First-principles data

Ba3Bi2TeO9 in P-3c1, No. 165 / r2SCAN meta-GGA / mean Bader charge (Ba): 1.60 e / mean Bader charge (Bi): 1.94 e / mean Bader charge (Te): 3.35 e / mean Bader charge (O): -1.34 e
NaPaBr6 (sodium protactinium bromide) in C2/m, No. 12 / r2SCAN+rVV10 / mean Bader charge (Na): 0.88 e / mean Bader charge (Pa): 2.44 e / mean Bader charge (Br): -0.55 e
Ni3Ge (nickel germanide) in P6_3/mmc, No. 194 / r2SCAN meta-GGA / mean Bader charge (Ni): -0.06 e / mean Bader charge (Ge): 0.18 e
intermetallic NbAu3 in P4/mmm, No. 123 / r2SCAN meta-GGA / mean Bader charge (Nb): 1.14 e / mean Bader charge (Au): -0.38 e
Mg5Ag2Ga5 in C2/m / r2SCAN meta-GGA / mean Bader charge (Mg): 1.53 e / mean Bader charge (Ag): -1.21 e / mean Bader charge (Ga): -1.05 e
DyWB4 (dysprosium tungsten boride) in Pbam, No. 55 / r2SCAN meta-GGA / mean Bader charge (Dy): 1.67 e / mean Bader charge (W): 0.80 e / mean Bader charge (B): -0.62 e
FeSeS in P2_1/c, No. 14 / r2SCAN meta-GGA / mean Bader charge (Fe): 0.72 e / mean Bader charge (Se): -0.22 e / mean Bader charge (S): -0.50 e
ZrNbMo2 in P4/mmm / r2SCAN meta-GGA / mean Bader charge (Zr): 1.08 e / mean Bader charge (Nb): 0.54 e / mean Bader charge (Mo): -0.81 e
intermetallic ScCuIn in P-62m, No. 189 / r2SCAN meta-GGA / mean Bader charge (Sc): 1.52 e / mean Bader charge (Cu): -1.06 e / mean Bader charge (In): -0.46 e
Na3RhCl6 (sodium hexachlororhodate(III)) in P-31c, No. 163 / r2SCAN meta-GGA / mean Bader charge (Na): 0.89 e / mean Bader charge (Rh): 1.03 e / mean Bader charge (Cl): -0.62 e
Ca5Mg4Ag in P4/mmm / r2SCAN meta-GGA / mean Bader charge (Ca): 1.22 e / mean Bader charge (Mg): -1.13 e / mean Bader charge (Ag): -1.61 e
intermetallic La8CoNi2 in C2/m, No. 12 / r2SCAN meta-GGA / mean Bader charge (La): 0.61 e / mean Bader charge (Co): -1.56 e / mean Bader charge (Ni): -1.65 e
SiAsSe3 in R-3, No. 148 / r2SCAN+rVV10 / mean Bader charge (Si): 1.63 e / mean Bader charge (As): 0.61 e / mean Bader charge (Se): -0.75 e
Sc5Ge3 in I4/mcm / r2SCAN meta-GGA / mean Bader charge (Sc): 1.35 e / mean Bader charge (Ge): -2.15 e
Na2Cr2AsSe6 in C2/m, No. 12 / r2SCAN meta-GGA / mean Bader charge (Na): 0.86 e / mean Bader charge (Cr): 1.28 e / mean Bader charge (As): 0.72 e / mean Bader charge (Se): -0.83 e
intermetallic Ho2Au2Sn in P4_2/mnm, No. 136 / r2SCAN meta-GGA / mean Bader charge (Ho): 1.67 e / mean Bader charge (Au): -1.45 e / mean Bader charge (Sn): -0.44 e